DFT results

With r2SCAN+rVV10, we obtain for KZnAs in P63/mmc a me* of 0.10 mₑ.
With DFT (r2SCAN), we obtain for Am2NbO6Sc in No. 14 a me* of 1.20 mₑ.
Calculations on Rb2Er2PaS6 in C2/m with r2SCAN+rVV10 yield a me* of 1.50 mₑ.
With r2SCAN+rVV10, we obtain for C18H42B20 in No. 2 a me* of 13.00 mₑ.
Calculations on Cl2H6MnN2 in No. 12 with r2SCAN+U+rVV10 yield a me* of 0.42 mₑ.
Calculations on SrNi2(AsO4)2·2H2O in No. 12 with r2SCAN+U yield a me* of 0.44 mₑ.
Calculations on Cr2Mn3O24P6Ti in No. 1 with r2SCAN+U yield a me* of 1.90 mₑ.
With DFT (r2SCAN), we obtain for half-Heusler AuPbSc a me* of 0.53 mₑ.